DFT results

crystal; case; theory; remark; solution energy (taking up HF and NH3 and giving off H2O) [eV per N]
free-standing (101) slab of tetragonal (P42/nmc) HfO2 with 6 cation layers; indexed on a 3.6 × 3.6 × 5.2 Å cell, bare, doped with 1 N for O and 1 F for O per 45 Å² cell, dopants in the middle layers; one-shot HSE06 on r2SCAN+rVV10 orbitals and geometries; "not checked against measurements; the doped film is only metastable"; 1.927